With HISS+SOC, we obtain for C₆H₈As₂ (space group P2₁/c, No. 14) (at 2 gigapascals) a calculated minimum direct band gap of 1.890 eV and a harmonic average of the effective mass of holes over crystal directions of 0.431 m0.
Calculations on P2-NaCoO₂ with B3PW91 yield a calculated minimum direct band gap of 4.130 eV.
With TASK, we obtain for Mg2PbHg4Se7 (space group R3m) a calculated minimum direct band gap of 0.586 eV.
With DFT (LDA), we obtain for C₁₄H₁₀N₄O₄ (space group P1̄, No. 2) (at 2 gigapascals) a calculated minimum direct band gap of 2.364 eV.
Calculations on C26H8I2F14N2O4 (space group P-1) with HSE06+D3(BJ) yield a calculated minimum direct band gap of 2.456 eV, a G_VRH of 3.34 GPa, a Young's modulus E in the Hill approximation of 8.87 GPa and a Poisson's ratio (Voigt–Reuss–Hill average) of 0.327.
With GW (G0W0 from PBE), we obtain for CaSO₄ (space group I4₁/a, No. 88) a calculated minimum direct band gap of 9.356 eV.
With DFT-HSE06, we obtain for PbMg2ZnSe4 (space group Pm) (on the lattice of PbCd2ZnSe4) a calculated minimum direct band gap of 2.532 eV.
Calculations on NaBaLaBr₆ (space group P3, No. 143) (biaxially strained by -0.5% in the (0001) plane) with M08-HX yield a calculated minimum direct band gap of 7.256 eV.